Within r²SCAN, Ca$_4$BiPO (I4mm) is found to have a compression modulus of 53 GPa.